According to LAK on r2SCAN geometries, an O atom (bonded to 1 Ga and 3 Zn at 1.84 to 2.14 Å) in a-InGaZnO₄ at a low density of 5.53 g/cm³ (no defects, quench #4) (remark: such values missed their lab check; a learned potential made the glass) has a ¹⁷O quadrupole coupling constant (C_Q) of -4.08 MHz.
At the r2SCAN+rVV10 level, RuO4 adsorbed on α-cristobalite SiO₂(101) surface with 4.9 NH₂ groups per nm² (supercell area of 1.63 nm²) (remark: the slab has a lower form; the surface is metastable, as it has a lower form) shows a d_min(Ru_molecule–N_surface) of 2.71 angstrom and a q_Bader of the adsorbed molecule of -0.12 e.
According to HSE06, Cl interstitial in 1:3:2 (In:Ga:Zn) amorphous In-Ga-Zn oxide (at a site hosting a chloride anion at q = -1, Cl coordinated to Ga (2.40 Å) and Zn (2.68 Å), E_F = E_C, ½Cl₂ reference) (remark: a learned potential made the glass; not checked against measurements; one site in one model) has a formation energy in charge state -1 of -0.96 eV.
At the RPBE//rev-vdW-DF2 level, the reaction CH3C(C)C(CH2)O* + O* → CH3C(C)C(CH)O* + OH* on Ru(0001) (remark: not checked against measurements) shows a Δ_rE for separately adsorbed species of 0.53 eV.
According to r2SCAN+rVV10, single-atom Ga on a suspended graphene sheet with a 4N-substituted divacancy rim (remark: not checked against measurements; the atom falls into the opening, which then holds it; leaving the opening costs more) has a cross-layer diffusion barrier starting at the landing site of 0.00 eV.
At the PBE0-D3(BJ)/SMD//B3LYP-D4 level, the aqueous cleavage of the Si-O bond of Si(OSi(OH)3)(OH)2-OSi(OH)3 (a cluster model of SiO2) by HF with H3O⁺ (3 further explicit waters, etchant at 1 mol/L, its parts already together, associative path) (remark: this method missed its lab check) shows a complexation free energy at 25 °C (reactant complex minus separated reactants) of 8.2 kJ/mol, a ΔG‡(TS1) vs. separated reactants (Si–F formation + H transfer, 25 °C) of 54.0 kJ/mol, a ΔG of the first intermediate (adduct) vs. separated reactants at 25 °C of 25.4 kJ/mol, a free energy of intermediate 2 (an adduct) with respect to the isolated reactants at 25 °C of 45.0 kJ/mol, a free energy of adduct intermediate IM3 with respect to the isolated reactants at 25 °C of 39.8 kJ/mol and a G_rel of the 4th TS (Si–O bond-breaking step, 25 °C, separated reactants as reference) of 41.7 kJ/mol.
According to r2SCAN+rVV10, MoF₆ on Mo(110) precovered with 0.5 ML O in threefold hollow sites, (2×1) cell (0.89 intact molecules per nm²) (remark: partly dissociated, with a bond stretched by over 18%; at best metastable, as a reacted form is lower in r2SCAN+rVV10; a bond of the surface opens) has a shortest bond length between an F atom of the adsorbate and an Mo atom of the surface of 2.18 angstrom and a largest change in d(Mo–F) from the free to the adsorbed molecule of 0.352 angstrom.
At the r2SCAN+rVV10 level, the reaction Co* + 2 Cl* + 2 CH4(g) → Co vacancy + Co(CH3)2(g) + 2 HCl(g) at a top Co atom (originally bonded to 5 Cl) on (101̄4) CoCl₂ (cell area 1.49 nm²) (remark: this method missed its lab check on which materials etch) shows an overall reaction energy per removed atom of 6.85 eV.